{"compound": "gaseous In(CH2SiMe3)Cl2", "system": "name: dichloro(trimethylsilylmethyl)indium", "method": "binary-encounter-Bethe (BEB) theory on Hartree-Fock orbitals with an ωB97M-V threshold", "remark": "not checked against measurements", "peak electron-impact total ionization cross section (TICS) [Å²]": 23.5, "electron energy E_max at peak ionization cross section [eV]": 73}
{"compound": "gaseous SeHEt", "system": "name: ethylhydridoselenium", "method": "binary-encounter-Bethe (BEB) theory on Hartree-Fock orbitals with an ωB97M-V threshold", "remark": "not checked against measurements", "peak electron-impact total ionization cross section (TICS) [Å²]": 10.2, "electron energy E_max at peak ionization cross section [eV]": 66}
{"compound": "gaseous YCl3(SMe2)", "system": "name: trichloro(dimethyl sulfide)yttrium", "method": "binary-encounter-Bethe (BEB) theory on Hartree-Fock orbitals with an ωB97M-V threshold", "remark": "not checked against measurements; Hartree-Fock's electronic state may differ from DFT's", "peak electron-impact total ionization cross section (TICS) [Å²]": 21.7, "electron energy E_max at peak ionization cross section [eV]": 71}
{"compound": "gaseous HfCpCl2", "system": "name: dichloro(cyclopentadienyl)hafnium", "method": "binary-encounter-Bethe (BEB) theory on Hartree-Fock orbitals with an ωB97M-V threshold", "remark": "not checked against measurements; Hartree-Fock's electronic state may differ from DFT's", "peak electron-impact total ionization cross section (TICS) [Å²]": 20.6, "electron energy E_max at peak ionization cross section [eV]": 71}